r2SCAN gives a CaMgYZn(110) slab in #99 (t_film = 7.6 Å) a vacuum work function of 3.17 eV. LDA predicts that a V₄GeSiN₂(112̄0) slab in #187 (t_film = 4.4 Å) has a vacuum work function of 4.33 eV. r²SCAN+D3(BJ) predicts that an Ag₄In(101̄1) slab in #166 (t_film = 5.1 Å) has a vacuum work function of 4.13 eV. r²SCAN+D3(BJ)-ATM+SOC predicts that an Ag₈In₃(100) slab in #12 (t_film = 9.0 Å) has a vacuum work function of 4.11 eV. HSE06 gives a GdCu₂Ge₂(100) slab in #139 (t_film = 4.0 Å) a vacuum work function of 4.27 eV. HSE06 gives a (100)-oriented film of Ca₂AgIn (~10 Å thick ({110} of the parent cubic lattice), outermost Ca replaced by Sr) a vacuum work function of 2.89 eV. PBEsol gives a Ta₃TiC₄(100) slab in #139 (t_film = 6.6 Å) a vacuum work function of 3.48 eV. HSE06 gives a (001)-oriented film of NbNi₃ (t ≈ 14 Å, outermost Nb atoms replaced with Sb) a vacuum work function of 4.57 eV.